Computed values

compound  symmetry  system  functional  result
ruthenium diboride  R-3m  (10-11) surface, slab: large  RPBE  E_ads of H2O (RPBE) -0.38 eV; E_ads of NH3 (RPBE) -1.20 eV; E_ads(H2O) − E_ads(NH3) (RPBE) 0.82 eV
Ba7MnMo7NaO32  P-4  share: 20  HSE06 with 20% exact exchange  HSE06 gap at a Fock exchange fraction of 20% 2.33 eV
boron monoselenide  P-3m1  -  vdW-DF-cx  E_form -0.17 eV/atom
tetrahedrite-type Cu12Sb4Se13  -  -  r2SCAN  mass density 5.98 g/cm³; decomposition energy (negative if stable) 17 meV/atom; E_coh 3.30 eV/atom; density of states at the Fermi energy 0.63 per eV per atom
HfHg2Pd2  P4/nmm  (0 0 1) surface  r2SCAN+rVV10  γ_surf 0.63 J m⁻²
Ge3O8Sn2  R-3m  -  HSEsol  net spin moment 0.00 μ_B/atom
Ce2Cl2F2O14Y4Zr3  P-3m1  -  r2SCAN+rVV10  net spin moment 0.00 μ_B/atom
B2Ca3N4  Pm-3m  -  r2SCAN  optical dielectric constant calculated with r2SCAN 4.05